Simulation summary

Compound  Case  Theory  Remark  Energy of the reaction-path starting point relative to the neutral site and H2 at infinite separation [eV]  Apparent activation energy relative to the separated neutral site and gas-phase H2 [eV]  Energy change from the isolated neutral site and gaseous H2 to the final state [eV]
oxygen vacancy (V_O) in the vicinity of the Al2O3/GaN(0001) interface  0.8 Å into the amorphous Al2O3 from interface 1, the Ga face, (0001), of GaN against Al2O3, total charge 0, reaction: the O vacancy + H2 → 2 H on its cations  r2SCAN  one path at one site in one model; not checked against measurements  0.74  2.00  -0.17
non-defect Al-O bond near the interface of a-In3GaZn2O8 covered by a-Al2O3  0.1 Å into the amorphous In3GaZn2O8 from interface 1, total charge 0, reaction: Al-O + H2 → Al-H + H-O  r2SCAN  one path at one site in one model; not checked against measurements  0.65  2.85  1.88
regular Si-Si bonding site near the interface of Si(001) with Si4O5N2  1.0 Å into the Si from interface 1, total charge 0, reaction: Si-Si + H2 → Si-H + H-Si  HISS  one path at one site in one model; not checked against measurements  -0.01  2.33  0.40
O-vacancy defect near the interface of an amorphous SiO2 film on amorphous InGaZnO4  0.3 Å into the amorphous SiO2 from interface 1, total charge 0, reaction: the O vacancy + H2 → 2 H on its cations  r2SCAN  one path at one site in one model; may include a change elsewhere in the stack; not checked against measurements  0.38  1.67  -0.52